Crystal, Symmetry, Case, Functional, Remark, Result
SrRuO3, I4/mcm, -2.4% biaxial strain in the (001) plane, MACE-MPA-0 (machine-learned potential), -, E_strained − E_unstrained 8.240 meV atom⁻¹; mean biaxial stress (tension positive) -4.557 GPa
K2O3PbSn, "C2, No. 5", "+2% biaxial strain in the (001) plane, other dimensions held", PBE+D3(BJ), -, E_strained − E_unstrained 2.945 meV atom⁻¹; mean biaxial stress (tension positive) 1.066 GPa
Ag7In3, "P3m1, No. 156", -0.75% biaxial strain in the (0001) plane, PBE+D3(BJ), doubtful, E_strained − E_unstrained 1.062 meV atom⁻¹
ZrCl3, P63/mcm, +2% biaxial strain in the (11-20) plane, PBE+D3(BJ), -, E_strained − E_unstrained 3.482 meV atom⁻¹; mean biaxial stress (tension positive) 1.129 GPa